Neutral antisite Rh on the Pt sublattice (Rh(Pt)) in Sr-Rh-Pt compound Sr2Rh3Pt in R-3m, #166 (24-atom simulation cell) was studied in DFT (r2SCAN), where its average nearest-neighbor outward relaxation at the defect site equals -0.020 Å and its maximum atomic displacement in the host lattice equals 0.024 Å.

A neutral Mo-on-Ta antisite in Ta2NbMoSe8 in P-6m2 (36-atom cell) was studied in r²SCAN+rVV10, where its average nearest-neighbor outward relaxation at the defect site equals -0.033 Å and its maximum atomic displacement in the host lattice equals 0.038 Å.

A neutral Sr vacancy (V(Sr)) (11-fold site) in Sr3Sn4Sb (strontium tin antimonide) in I4/mcm, #140 (32-atom simulation cell) was studied in DFT (PBEsol), where its average nearest-neighbor outward relaxation at the defect site equals -0.382 Å and its maximum atomic displacement in the host lattice equals 1.565 Å.

A neutral Fr vacancy (V(Fr)) in FrAgS (francium silver sulfide) in Cmcm, #63 (24-atom simulation cell) was studied in DFT (PBEsol), where its average nearest-neighbor outward relaxation at the defect site equals -0.054 Å and its maximum atomic displacement in the host lattice equals 0.517 Å.